Within r2SCAN, a Zn atom (bonded to 4 O; to 5 O without the defect; 3.35 Å from the defect) at an O vacancy holding two H (charge 0; as two H on metals; the missing O was bonded to 2 Ga and 2 Zn; nearest metals Zn at 1.9 Å, Ga at 2.0 Å, Ga at 2.1 Å, Zn at 2.4 Å and Zn at 3.4 Å) in a-In–Ga–Zn–O with cation ratio In:Ga:Zn = 1:3:2 (remark: not checked against measurements; a learned potential made the glass; with the core hole its sign may differ) is found to have an initial-state Zn 1s core-level binding energy shift relative to the Zn average in the defect-free film of 0.12 eV and an initial-state contribution to the Zn 1s binding energy shift, referenced to the same atom with no defect present of 0.16 eV. the reaction Al(acac)I* → Al(acac)* + I* on Al-terminated NiAl(100) (acac: acetylacetonate) was studied in rev-vdW-DF2 (remark: this method missed its lab check; close to its periodic image, so may depend on the cell's size), where its activation barrier relative to the adsorbed reactant equals 0.38 eV. Within r²SCAN+rVV10, the band of the bend of SiH bonded to two Ge (mixed with the bend of H bonded to two Si; the lower in wavenumber of 2 such; one mode per cell) at the reacting site after the step Cl* + H* → HCl(g) (with both atoms from the first of two neighbouring top atoms that aren't dimerised (SiH-Cl and SiH-H); each site atom also has an outer H) on otherwise H-covered Ge(001)-2×1 whose top layer is Si (2.6 nm² cell) (remark: not checked against measurements; the product may have lower forms) is found to have an integrated IR absorption intensity per cell, polarised along the surface normal of 0.0 km/mol. Within RPBE//r²SCAN+rVV10, the reaction Ti* + 4 F* + 2 H(Me2amd)(g) → Ti vacancy + TiF2(Me2amd)2(g) + 2 HF(g) (Me2amd = N,N'-dimethylacetamidinate) at a top Ti atom (originally bonded to 4 O and 2 F) on fluorinated anatase TiO2(101) (10.3 F nm⁻²) (1.16 nm² cell) (remark: r2SCAN+rVV10 missed its lab check on which materials etch) is found to have a net reaction energy per atom removed of 2.84 eV. rupture of the silicon–oxygen bond of the low-k organosilicate model compound Si(OSiH3)2(CH3)-OSiH3 by the combined action of HF and H3O⁺ in an aqueous medium (3 further explicit waters, etchant at 1 mol/L, its parts already together, a second alternative to the lowest path found, associative path) was studied in PBE0-D3(BJ)/SMD//B3LYP-D4 (remark: this method missed its lab check), where its activation free energy at 25 °C (largest rise from the reactants or any earlier minimum) equals 93.1 kJ/mol. Within transition-state theory on RPBE//r²SCAN+rVV10, the reaction Si3H8(g) → Si3H7* + H* (dissociative adsorption) at the two atoms of one dimer (bare Si and bare Si) on otherwise Cl-covered Si(001)-2×1 (2.36 nm² cell) (remark: r2SCAN+rVV10 missed its lab check on barriers) is found to have a log10 of the gas-surface reaction rate per available site (s⁻¹) at a reactant partial pressure of 1 Torr and 400 °C of -3.4, a log10 of the gas-surface reaction rate per available site (s⁻¹) at a reactant partial pressure of 1 Torr and 600 °C of -2.5, a log10 of the gas-surface reaction rate per available site (s⁻¹) at a reactant partial pressure of 1 Torr and 800 °C of -1.9 and a log10 of the gas-surface reaction rate per available site (s⁻¹) at a reactant partial pressure of 1 Torr and 1000 °C of -1.5. the 6-cation-layer free-standing (0001) slab of hexagonal wurtzite GaN (P63mc) (2×2 cell, with 4 × (OH⁻ added on the positive face and H⁺ added on the negative face) per 35 Å² cell) was studied in r²SCAN+rVV10 (remark: not checked against measurements; the relaxation didn't fully converge), where its d_avg(NH–cation) for 3-fold coordination at the negative polar surface equals 1.95 Å and its Bader charge averaged over NH species bonded to 3 cations at the surface with negative bound charge equals -1.16 e. Within RPBE on r²SCAN geometries, interstitial Ga diffusion in RuSi in Pm-3m, No. 221 (remark: not checked against measurements) is found to have an energy cost of the true interstitial over the most stable form, where it replaces a host atom on its site of 1.26 eV. An S atom (bonded to 2 C, and to Hf of the surface) of intact adsorbed thiophene on clean (-111) face of HfO2 in the monoclinic phase (coverage 0.76 per nm²) was studied in r²SCAN ΔSCF on r²SCAN+rVV10 geometries (remark: not checked against measurements), where its core-level S 2p3/2 binding-energy shift (relative to S bonded to 2 C in gaseous thiophene) equals -0.13 eV, its initial-state part of the S 2p3/2 shift (relative to S bonded to 2 C in gaseous thiophene) equals 1.20 eV and its final-state (screening) part of the S 2p3/2 shift (relative to S bonded to 2 C in gaseous thiophene) equals -1.33 eV. The Ga-vacancy pair (Ga_Al–Vac_Al) in wurtzite AlN (charge 0, spin 3/2, about Cs symmetry, nucleus: N with 3 Al at 1.86 Å, 3.37 Å from the atom with the most spin) was studied in r²SCAN on HSE06 geometries, where its ¹⁴N nuclear quadrupole coupling constant equals 3.69 MHz and its integrated spin magnetization in the atom's Voronoi volume equals 0.568 electrons. Within r²SCAN with HSE06 band edges, Ti at the Al position (Ti_Al) in Ga3AlP4 in P-43m, No. 215 (an ordered alloy, in the growth that favours it most, with chemical potentials relative to the elements of -1.6 eV for Ti and -0.45 eV for Al) (remark: the defect may not keep this charge in a larger cell; not checked against measurements) is found to have an E_f(q = -2, E_F = E_VBM) of 6.55 eV. Within HSE06, oxygen interstitial close to the amorphous HfO2/amorphous InGa3Zn2O8 interface (3.1 Å into the amorphous HfO2 from interface 1, bonded to 1 Hf + 2 O at charge +2, bonded to 4 Hf at charge -2) (remark: one site in one model; a metastable level; includes a wider rearrangement of the stack; the defect moves or rebonds away from this site; not converged with the cell's size; its depth differs with its charge; this method missed its lab check) is found to have a 0/-1 CTL referenced to the VBM of amorphous InGa3Zn2O8 of 2.32 eV, an E_c − E(0/-1), amorphous InGa3Zn2O8 of 0.54 eV, a 0/-1 CTL referenced to the VBM of amorphous HfO2 of 1.80 eV, an E_c − E(0/-1), amorphous HfO2 of 3.76 eV, a -1/-2 CTL referenced to the VBM of amorphous InGa3Zn2O8 of 1.95 eV and an E_c − E(-1/-2), amorphous InGa3Zn2O8 of 0.91 eV. Within r2SCAN, a Ga atom (bonded to 4 O; 3.71 Å from the defect) at interstitial H (charge +1; as a hydroxyl; nearest metals Ga at 2.4 Å, Ga at 2.4 Å, Ga at 2.8 Å, Zn at 2.9 Å and Ga at 3.0 Å) in non-crystalline Ga-Zn oxide of metal composition Ga:Zn = 5:1 (remark: such values missed their lab check; a learned potential made the glass) is found to have a ⁷¹Ga quadrupole coupling constant (C_Q) of 10.1 MHz and a quadrupole asymmetry parameter η of 0.42. Si-N bond cleavage in Si(NH2)(OH)2-NH2 (silicon nitride cluster model) by HO2⁻ in water, O-O bond of HO2⁻ retained (3 further explicit waters, etchant at 1 mol/L, an alternative to the lowest path found, associative path) was studied in LC-ωPBE-D3(BJ)/SMD//B3LYP-D4 (remark: this method missed its lab check; ωB97M-V's Si-N barriers are far below those from measured etch rates), where its activation free energy at 25 °C (largest rise from the reactants or any earlier minimum) equals 41.0 kJ/mol. Within rev-vdW-DF2, the band of the in-plane vibration of H bonded to three Mo (the lower in wavenumber of 2 such; one mode per cell) at the reacting site after the step NH3 → NH2* + H* (NH3 dissociates at a bond to H) on half a monolayer of O in threefold-hollow sites on Mo(110), 2×1 (1.1 nm² cell) (remark: not checked against measurements; the product may have lower forms) is found to have an integrated IR absorption intensity per cell, polarised along the surface normal of 0.1 km/mol. Within HSE06, Re at the Ga position (Re_Ga) in CuAu-type InGaAs2 (net spin 1 μB at charge +1 and 0 μB at charge 0) is found to have an E(+/0) - E_VBM of 0.42 eV and an E_CBM - E(+/0) of 0.21 eV.